Computed values

DFT-PBEsol gives the band of the O-H stretch of weakly hydrogen-bonded OH bonded to Si (the higher in wavenumber of 2 such; one mode per cell) at the reacting site before the step O-SiMe3* + AlMe2(OiPr) → O-AlMe(OiPr)* + SiMe4 (earlier: SiMe3(NMe2) binds at O-H and loses NMe2 as HNMe2) on hydroxylated (101) face of α-cristobalite SiO<sub>2</sub> with 4.9 OH nm⁻² present as single silanols (in-plane cell area of 1.6 nm²) an average length of the stretching bonds of 0.978 Å.
r2SCAN+rVV10 gives the band of the N-H stretch of weakly hydrogen-bonded NH bonded to two Si (3 modes per cell) at the reacting site before the step N-H* + HfBr4 → N-HfBr3* + HBr on β-Si<sub>3</sub>N<sub>4</sub>(0001) surface terminated with 6.0 NH<sub>2</sub> and 6.0 NH per nm² (in-plane cell area of 1.5 nm²) an average length of the stretching bonds of 1.021 Å, an interatomic force constant along the bond axis, from the Cartesian Hessian of 38.1 eV/Å² and a H-bond contact distance between H and N of 2.24 Å.
r2SCAN+rVV10 gives the band of the antisymmetric Si-Cl stretch of Cl bonded to Si (2 modes per cell) at the reacting site after the step SiCl4(g) → SiCl3* + Cl* (at two bonded surface atoms (bare Si and bare Si)) on otherwise H-covered Si(110) (1.3 nm² cell) (remark: the product may have lower forms) an average length of the stretching bonds of 2.047 Å and an interatomic force constant along the bond axis, from the Cartesian Hessian of 14.5 eV/Å².
DFT-PBEsol gives the band of the Al-O stretch of OH bonded to Al (mixed with the motion of the slab's own bonds; the higher in wavenumber of 2 such; one mode per cell) at the reacting site before the step O-H* + HfCl4 → O-HfCl3* + HCl on Al<sub>2</sub>O<sub>3</sub> (amorphous, surface OH: 7.2 nm⁻²) (in-plane cell area of 1.1 nm²) (remark: one small patch, and a learned potential made the glass; other bonds also changed, which the equation doesn't show) an average length of the stretching bonds of 1.726 Å.
r2SCAN+rVV10 gives the band of the antisymmetric Hf-O stretch of O bonded to two Hf and Mo (mixed with the Hf-O stretch of O bonded to two Hf and Mo; antisymmetric Mo-O stretch of O bonded to two Hf and Mo; the lower in wavenumber of 2 such; one mode per cell) at the reacting site after the step O-H* + O-MoO2Cl* → (O)2MoO2* + HCl (earlier: MoO2Cl2 binds at O-H and loses Cl as HCl) on hydroxylated (001) surface of monoclinic HfO<sub>2</sub> with 7.6 bridging OH groups per nm² (in-plane cell area of 1.1 nm²) (remark: the product may have lower forms) an average length of the stretching bonds of 2.066 Å and an interatomic force constant along the bond axis, from the Cartesian Hessian of 7.8 eV/Å².
DFT-PBEsol predicts that the band of the antisymmetric C-H stretch of CH3 bonded to N (2 modes per cell) at the reacting site after the step SiMe3* → SiMe2* + Me* (earlier: SiMe3(NMe2) dissociates at its bond to NMe2) on bare Ru(0001) (1.0 nm² cell) (remark: the product may have lower forms) has an average length of the stretching bonds of 1.109 Å.
DFT-PBEsol gives the band of the O-H stretch of hydrogen-bonded OH bonded to Ga and In (one mode per cell) at the reacting site before the step O-H* + O-SiMe2(NMe2)* → (O)2SiMe2* + HNMe2 (earlier: SiMe2(NMe2)2 binds at O-H and loses NMe2 as HNMe2) on InGaZnO<sub>4</sub> (amorphous, surface OH: 6.9 nm⁻²) (in-plane cell area of 1.2 nm²) (remark: one small patch, and a learned potential made the glass) an average length of the stretching bonds of 1.065 Å.
DFT-PBEsol predicts that the band of the antisymmetric C-H stretch of CH3 bonded to three Rh (2 modes per cell) at the reacting site after the step InMe3 → InMe2* + Me* on bare rhodium (111) substrate (in-plane cell area of 1.0 nm²) (remark: the product may have lower forms) has an average length of the stretching bonds of 1.136 Å.
rev-vdW-DF2 gives the band of the antisymmetric C-H stretch of CH3 bonded to N (4 modes per cell) at the reacting site after the step SiMe3* → SiMe2* + Me* (earlier: SiMe3(NMe2) dissociates at its bond to NMe2) on bare aluminum (111) substrate (in-plane cell area of 1.1 nm²) (remark: the product may have lower forms) an average length of the stretching bonds of 1.104 Å.